Calculated properties

When a sheet of brucite H2MgO2 in P-3m1, trigonal (2-layer) is calculated with vdW-DF-cx, the EA is 1.64 eV.

We ran LDA on ε-FeSi-type NiSi(001) (8.9 Å slab) and found that its DOS within ~0.2 eV of EF is 0.318 states/eV per atom.